formula & symmetry & case & functional & result \\
\hline
TiNbC & P3m1 & P3m1 order with 25% unlike pairs & r2SCAN & theoretical density 6.208 g/cm^3; average nearest-neighbour interatomic distance 2.156 Å; a-axis length 3.090 Å; lattice constant c 19.77 Å \\
CaAu$_5$ & P6/mmm & - & PBEsol & theoretical density 14.11 g/cm^3; average nearest-neighbour interatomic distance 2.835 Å; a-axis length 5.494 Å; lattice constant c 4.614 Å; average distance from the Ca site to its 18 nearest neighbors 3.449 Å \\
Ti$_2$WSi$_3$C$_6$ & P3m1 & - & r2SCAN & theoretical density 5.164 g/cm^3; average nearest-neighbour interatomic distance 1.927 Å; a-axis length 3.186 Å; lattice constant c 15.95 Å; average distance from the Ti site to its 4 nearest neighbors 2.014 Å \\
ScSb & P6$_3$/mmc & NiAs-type input structure & r2SCAN & theoretical density 5.328 g/cm^3; average nearest-neighbour interatomic distance 2.962 Å; a-axis length 4.156 Å; lattice constant c 6.946 Å; minimum pair distance r$_{min}$ around Sc sites 2.962 Å \\
ScCoC & P4$_2$/mmc & collinear AFM, moments changing sign from one (100) plane to the next & PBEsol & theoretical density 5.109 g/cm^3; average nearest-neighbour interatomic distance 1.952 Å \\
Ga$_4$BSbAs$_4$ & Imm2 & - & r2SCAN & theoretical density 5.389 g/cm^3; average nearest-neighbour interatomic distance 2.393 Å; a-axis length 3.935 Å; unit-cell parameter b 3.941 Å; lattice constant c 28.26 Å; average distance from the Sb site to its 4 nearest neighbors 2.459 Å \\
Y2STeH2 & P-3m1 & - & PBEsol & theoretical density 5.685 g/cm^3; average nearest-neighbour interatomic distance 2.445 Å; a-axis length 3.818 Å; lattice constant c 7.855 Å; average distance from the Y site to its 3 nearest neighbors 2.207 Å \\
Cu2ZnSnSe2Te2 & P1 & P1 order with 50% unlike pairs & PBEsol & theoretical density 5.934 g/cm^3; average nearest-neighbour interatomic distance 2.459 Å; a-axis length 7.179 Å; unit-cell parameter b 7.184 Å; lattice constant c 8.333 Å \\